DFT results

Q: What does r2SCAN shifted to the HSE06 gap give for Cu2SmO4 (C2/c, #15) (remark: 4f levels left out)?
A: The calculated excess of the optical onset over the energy gap is 0.04 eV, the direct optical absorption onset E$_{onset}$ at 10 μm⁻¹ is 1.94 eV, the direct contribution to the absorption coefficient at 589 nm is 16 per μm and the ideal solar cell efficiency for a 0.5 μm thick absorber with direct absorption only is 21.7 %.

Task: estimate the r2SCAN+rVV10 shifted to the HSE06 gap result for C4H4N6O4 (P21/c).
Answer: calculated excess of the optical onset over the energy gap 0.06 eV, direct optical absorption onset E$_{onset}$ at 10 μm⁻¹ 2.70 eV, direct contribution to the absorption coefficient at 589 nm 0.00 per μm and ideal solar cell efficiency for a 0.5 μm thick absorber with direct absorption only 9.7 %

Task: estimate the r2SCAN+rVV10 shifted to the HSE06 gap result for Bi$_2$S$_2$BrCl (Pmm2, #25).
Answer: calculated excess of the optical onset over the energy gap 0.19 eV, direct optical absorption onset E$_{onset}$ at 10 μm⁻¹ 2.46 eV, direct contribution to the absorption coefficient at 589 nm 0.00 per μm and ideal solar cell efficiency for a 0.5 μm thick absorber with direct absorption only 14.4 %

Task: estimate the r2SCAN shifted to the HSE06 gap result for marrite (AgPbAsS$_3$).
Answer: calculated excess of the optical onset over the energy gap 0.22 eV, direct optical absorption onset E$_{onset}$ at 10 μm⁻¹ 2.65 eV, direct contribution to the absorption coefficient at 589 nm 0.24 per μm and ideal solar cell efficiency for a 0.5 μm thick absorber with direct absorption only 16.8 %